Computed values

* LiAuI₄ in P2₁/c: r2SCAN+rVV10 calculated monolayer energy gap 1.10 eV, calculated minimum vertical band gap of the free-standing layer 1.16 eV, calculated SOC-included band gap Eg of the monolayer 0.94 eV
* PbSnTe2 in R3m, Pb vacancy: r2SCAN+rVV10 with HSE06 band edges E(-1/0) - E_VBM 0.01 eV, E_CBM - E(-1/0) 0.52 eV, E(-2/-1) - E_VBM 0.02 eV, E_CBM - E(-2/-1) 0.50 eV
* PdGeS₃ in C2/m, Cl_S, atomic position 4i: 0.13, 0, 0.97: HSE06 (remark: further charges may be stable) E(-1/+1) - E_VBM 1.86 eV, E_CBM - E(-1/+1) 0.37 eV
* wurtzite zinc sulfide in P6₃mc, Znᵢ: r2SCAN with HSE06 band edges (remark: further charges may be stable) E(+1/+2) - E_VBM 1.89 eV, E_CBM - E(+1/+2) 1.54 eV, E(0/+1) - E_VBM 2.38 eV, E_CBM - E(0/+1) 1.05 eV